Computed values

- C₁₆H₁₃NO₄ (P1̄, triclinic): r²SCAN+rVV10 shifted to the HSE06 gap static refractive index n(0) 1.88, ε_inf 3.55, n(589 nm) 1.99, Δn (long-wavelength limit) 0.454, birefringence (λ = 589 nm) 0.584, Vd 8.7